Calculated properties

1. CaAuF5 (P-1), +1% biaxial strain in the (001) plane: r2SCAN meta-GGA perpendicular strain ε⊥ along the (001) normal -0.745 %
2. Zn3SSe2 (I-4m2), +2.4% (001) biaxial strain: r2SCAN meta-GGA perpendicular strain ε⊥ along the (001) normal -2.905 %
3. Al4P3As (P-4m2), -1% (001) biaxial strain: r2SCAN meta-GGA perpendicular strain ε⊥ along the (001) normal 0.961 %
4. Pb2SeTe (P4/nmm), +0.8% (001) biaxial strain: HSE06 hybrid DFT perpendicular strain ε⊥ along the (001) normal -0.100 %
5. MgHgSe2 (P-4m2), +2.4% biaxial strain in the (001) plane: r2SCAN meta-GGA perpendicular strain ε⊥ along the (001) normal -3.736 %
6. Al3As2Sb (I-4m2), -1.5% (001) biaxial strain: r2SCAN meta-GGA perpendicular strain ε⊥ along the (001) normal 1.421 %
7. bismuth indate (Pna21), +1.2% (001) biaxial strain: r2SCAN meta-GGA perpendicular strain ε⊥ along the (001) normal -1.544 %
8. chalcopyrite silver thiogallate, -3% (001) biaxial strain: r2SCAN meta-GGA perpendicular strain ε⊥ along the (001) normal 4.412 %
9. thorium nitride bromide (P4/nmm), -1.5% (001) biaxial strain: r2SCAN meta-GGA perpendicular strain ε⊥ along the (001) normal 4.585 %
10. Ti2Rh (I4/mmm), -2.4% (001) biaxial strain: r2SCAN meta-GGA perpendicular strain ε⊥ along the (001) normal 2.586 %
11. Cu2AlBS4 (I-4), +0.8% (001) biaxial strain: HSE06 hybrid DFT perpendicular strain ε⊥ along the (001) normal -0.880 %
12. Y8Si5C (I-4), +2.4% (001) biaxial strain: r2SCAN meta-GGA perpendicular strain ε⊥ along the (001) normal -0.893 %
13. Hf3Te2 (I4/mmm), +1.5% biaxial strain in the (001) plane: r²SCAN+D3(BJ) perpendicular strain ε⊥ along the (001) normal -0.827 %
14. AgCuIn2Te4 (I-42m), -1% (001) biaxial strain: r2SCAN meta-GGA perpendicular strain ε⊥ along the (001) normal 1.266 %
15. Ag3As11 (Cm), +2% (001) biaxial strain: HSE06 hybrid DFT (remark: doubtful: a label or description may not fit the structure that was computed) perpendicular strain ε⊥ along the (001) normal -1.290 %
16. LaTaO4 (I41/a), +1.2% biaxial strain in the (001) plane: HSE06 hybrid DFT perpendicular strain ε⊥ along the (001) normal -0.983 %